Simulation summary

Formula & Space group & System & Theory & Volume [Å^3/atom] \\
\hline
Co$_{2}$Mn$_{0.75}$Hf$_{0.25}$Sn & Fm$\bar{3}$m & statistically disordered mixed crystal & r2SCAN meta-GGA & 13.7 \\
Cu2HgSnS4 & I-42m & - & r2SCAN meta-GGA & 21.3 \\